Crystal & Symmetry & Case & Functional & Remark & Result \\
\hline
the reaction RhCl(CO)2* + B* → Rh(CO)2* + BCl* on Rh(211) precovered with 10.3 B per nm² & - & 1.07 nm² cell & RPBE//rev-vdW-DF2 & the surface itself rearranges; the clean surface was searched harder than the layer & change in transition-state energy from the clean surface, with both energies relative to the gas 0.76 eV \\
amorphous In-Ga-Zn oxide (In:Ga:Zn = 3:1:2) & - & O atom (neighbours Zn at 1.92 Å (which has 4 O), Ga at 2.06 Å (5 O), In at 2.11 Å (6 O), In at 2.12 Å (6 O)), defect-free, quenched sample 7, 1 eV broadening, energy scale calibrated to ZnO's measured peak & r2SCAN with a full core hole & not checked against measurements; a learned potential made the glass & maximum cross-section σ$_{max}$ of the 1st of 3 O K-edge absorption peaks 1.02 Mb; maximum cross-section σ$_{max}$ of O K-edge absorption peak 2 of 3 0.98 Mb; oxygen K-edge X-ray absorption cross section at peak 3 of 3 0.35 Mb \\
oxygen-deficient antipolar Pbca HfO$_2$ with cation fractions of 12.5% Al and 6.25% Si compensated by vacancies at 3.12% of the oxygen positions & - & fully relaxed, single Hf$_{26}$Al$_4$Si$_2$O$_{62}$ SQS & DFT-PBEsol & not checked against measurements & minimum pseudocubic lattice parameter 4.942 Å; intermediate pseudocubic lattice constant 5.012 Å; longest pseudocubic lattice parameter 5.147 Å \\
Pd$_2$Si (palladium silicide) & P$\bar{6}$2m & vacancy-assisted Hf migration, on the Pd sublattice, in a pair with one Pd vacancy & RPBE on r2SCAN geometries & the same calculation in r2SCAN missed its lab check; the whole cell distorts, so it may depend on the cell's size & activation energy for diffusion with a frozen-in vacancy concentration 1.16 eV \\